According to PET-MAD-S 1.6 (machine-learned potential), Al<sub>3</sub>In<sub>3</sub>As<sub>5</sub>Sb in P3m1 has a formation energy from the elements of -0.4 eV/atom.
According to PBEsol, Cd3SnO in Pm-3m has a formation energy from the elements of -0.2 eV/atom.
According to r2SCAN, ordered Hf<sub>0.5</sub>Zr<sub>0.5</sub>Mg<sub>2</sub> in Immm has a formation energy from the elements of 0.1 eV/atom.
According to PBEsol, ordered Cd<sub>0.125</sub>Hg<sub>0.375</sub>Zn<sub>0.5</sub>Te in P3m1 has a formation energy from the elements of -0.3 eV/atom.
According to SCAN, Ta<sub>3</sub>WTe<sub>8</sub> in P-6m2 (remark: doubtful: it includes the strain energy of another functional's geometry) has a formation energy from the elements of -0.2 eV/atom.
At the LDA level, FeCoLiO<sub>3</sub> in C2 (remark: doubtful: it includes the strain energy of another functional's geometry) shows a formation energy from the elements of -1.6 eV/atom.
At the r2SCAN level, Sn<sub>6</sub>Mn in Cmcm shows a formation energy from the elements of 0.2 eV/atom.
According to r2SCAN, Li2Y2SiS6 in Cc has a formation energy from the elements of -1.7 eV/atom.
At the r2SCAN level, AlHfZr<sub>4</sub>N<sub>6</sub> in C2/m shows a formation energy from the elements of -1.5 eV/atom.
According to HSE06, Ag2In4BiSbTe4 in C222 has a formation energy from the elements of -0.3 eV/atom.
According to PBE, Al<sub>3</sub>Ni<sub>2</sub>Y in P6/mmm has a formation energy from the elements of -0.7 eV/atom.
According to N12, Al<sub>6</sub>K in Pm-3m has a formation energy from the elements of 0.6 eV/atom.
At the PET-OMat-S (machine-learned potential) level, Cu2CdGeS3Se in Cm shows a formation energy from the elements of -0.4 eV/atom.
At the optB86b-vdW level, Ag2PdAu9 in C2/m (remark: doubtful: it includes the strain energy of another functional's geometry) shows a formation energy from the elements of -0.1 eV/atom.
At the PET-OMat-S (machine-learned potential) level, Ni<sub>3</sub>Co<sub>5</sub> in Cmmm shows a formation energy from the elements of 0.0 eV/atom.
At the optB88-vdW level, Zn<sub>3</sub>NiY<sub>2</sub> in Pmm2 shows a formation energy from the elements of -0.5 eV/atom.